DFT results

Formula	Case	Theory	Remark	Result
hexafluorobutadiene adsorbed on TiN(111), with a full layer of O in the places of the next N, and H on one O in three	molecularly adsorbed at 1.08 per nm²	r2SCAN+rVV10	an idealized termination; at best metastable, as a reacted form is lower in r2SCAN+rVV10	smallest H-acceptor separation among surface-donated O-H···F hydrogen bonds 1.96 Å
amorphous In-Ga-Zn oxide (In:Ga:Zn = 5:1:6)	Zn atom (with a share of the trapped electrons; neighbours O at 1.93, 2.08 and 2.13 Å; nearest metal Zn at 2.46 Å; 1.64 Å from the defect) at an O vacancy holding one H (charge -1; as H on metal; the missing O was bonded to 1 In and 3 Zn; nearest metals Zn at 1.6 Å, Zn at 1.8 Å, In at 2.0 Å, Zn at 2.2 Å and Zn at 3.1 Å)	r2SCAN ΔSCF	not checked against measurements; a learned potential made the glass; it may ionize in a larger cell; metals trap two of the electrons, and in HSE06 such forms are almost never as stable as charge +1; without the cell's charged background, about 0.2 eV higher per unit of positive charge	Zn 2p core-level shift (CLS) from the mean Zn binding energy in the pristine film -0.22 eV